DFT results

Crystal & Space group & Method & Computed least direct gap [eV] & Density [g/cm³] \\
\hline
CaSnC2O6 & P1 & DFT-HSE06 & 5.09 & 3.57 \\